Sr2Cu2O5 in Pbam, dilute Zn impurity by r²SCAN (remark: it replaces Cu) → solution energy E_sol at solute saturation 0.53 eV, volume change 3.5 Å³ per solute atom
melilite-type Ba2ZnGe2O7, small electron polaron by r²SCAN → E_trap 0.11 eV, energy level below the conduction band minimum 2.21 eV, strain energy of the distorted lattice 2.10 eV
MnCoGe in P3m1, dilute Sn impurity by r²SCAN (remark: it replaces Ge; with a chemical potential of 0.0 eV for the replaced atom) → impurity solution energy relative to its pure element 0.79 eV
BaY2Te4 in Pnma, Y vacancy, 4c position, (x, y, z) = (0.06, 0.25, 0.39) by r2SCAN+rVV10 with HSE06 band edges (remark: further charges may be stable) → (+/-) charge transition level above the VBM 0.37 eV, (+/-) charge transition level below the CBM 1.04 eV, (2-/3-) charge transition level above the VBM 0.67 eV, (2-/3-) charge transition level below the CBM 0.74 eV